| Compound | Space group | Case | Method | Result |
|---|---|---|---|---|
| m-zirconium dioxide(010) slab | - | 7.9-Å-thick slab | PBE | mean NN distance 2.021 Å; distance between the top and bottom atomic planes of the slab 6.821 Å; smallest interatomic separation 1.924 Å |
| ordered TiSi₀.₅Ge₁.₅(100) slab | C2, #5 | 4.3-Å-thick slab | PBE | mean NN distance 2.578 Å; distance between the top and bottom atomic planes of the slab 3.035 Å; smallest interatomic separation 2.566 Å |
| CoRhAl₂(110) slab | P4/mmm, #123 | 10.4-Å-thick slab | PBE | mean NN distance 2.477 Å; distance between the top and bottom atomic planes of the slab 8.445 Å; smallest interatomic separation 2.396 Å |
| BiSbSeTe₂ | R3m, #160 | two-dimensional (2D) nanosheet, 1-layer | r2SCAN+D3(BJ) | mean NN distance 3.009 Å; thickness between the outermost atoms 7.151 Å; lattice parameter a 4.236 Å |